First-principles data

AlC<sub>3</sub>V<sub>4</sub> MAX phase [No. 194] was studied in r2SCAN, where its shear elastic modulus equals 178 GPa and its Young's modulus (Y) equals 425 GPa.
Within r2SCAN, hexagonal Al<sub>4</sub>Ba<sub>3</sub>Zn [No. 186] is found to have a shear elastic modulus of 17 GPa and a Young's modulus (Y) of 44 GPa.
hexagonal Cd<sub>6</sub>La<sub>2</sub>Sn<sub>3</sub> [No. 189] was studied in r2SCAN, where its shear elastic modulus equals 32 GPa and its Young's modulus (Y) equals 81 GPa.
cubic La<sub>3</sub>S<sub>4</sub> [No. 220] was studied in r2SCAN, where its shear elastic modulus equals 26 GPa and its Young's modulus (Y) equals 71 GPa.